Rh5Mo3 [Amm2], Ta_{Mo} (site 3 of 3), substituted fraction x = 1/12 / vdW-DF2 (remark: doubtful: it includes the strain energy of another functional's geometry) / substitutional energy: -0.82 eV
VInO4-V, Zn_{In}, substituted fraction x = 1/4 / r2SCAN / substitutional energy: 2.53 eV
TaBiSn2O6 [R3], Sb_{Sn} (site 2 of 2), substituted fraction x = 1/8 / LDA (remark: doubtful: it includes the strain energy of another functional's geometry) / substitutional energy: 1.62 eV
Hf3TiO8 [Pm], P substituting for O (site 4 of 8), 1 in 32 / HSE06 (remark: doubtful: two programs disagree under PBEsol) / substitutional energy: 7.14 eV